Computed values

Compound, Case, Functional, Average Bader charge per Sr atom [e], Average Bader charge per Zr atom [e], Average Bader charge per Hf atom [e], Average Bader charge per O atom [e]
antipolar orthorhombic (Pbca) Hf0.25Zr0.75O2 with Sr on 3.12% of the cation sites and compensating vacancies on 1.56% of the O sites, "stress-free, one quasi-random Zr24Hf7SrO63 cell", r²SCAN+rVV10, 1.59, 2.68, 2.73, -1.35